Calculated properties

Ag1 Cu1 K4 P2 (No. 12), +1.5% biaxial strain in (100), no Poisson relaxation by PBE -> mean electron effective mass 0.41 m_e